formula & case & method & remark & log10 of the reaction probability per collision from the gas (300 °C, if the layer doesn't block it) \\
\hline
CH$_3$CH(CH$_3$)OH* → CH$_3$CH(CH$_2$)OH* + H* on Ir(111) with 2.5 Me-amd per nm² & 1.61 nm² cell, Me-amd: N,N'-dimethylacetamidinate & harmonic transition-state theory on RPBE//rev-vdW-DF2 & any barrier to entering the layer is left out; may be too fast, as any rise to the separated fragments isn't counted & -18.3 \\
reaction Ru(C6H6)(tmm)* → Ru(CH2C(CH)CH2)(C6H6)* + H* on Ru(0001) precovered with 3.1 tmm per nm² & 1.59 nm² cell, tmm: trimethylenemethane & harmonic transition-state theory on RPBE//rev-vdW-DF2 & may be too fast, as any rise to the separated fragments isn't counted & -34.9 \\
the reaction MoCp(CO)2(NO)* → MoCp(CO)(NO)* + CO* on Mo(321) precovered with 10.8 NH per nm² & 1.67 nm² cell & harmonic transition-state theory on RPBE//rev-vdW-DF2 & the saddle has no imaginary mode on a rigid slab; an earlier saddle may be higher; may be too fast, as any rise to the separated fragments isn't counted & -22.6 \\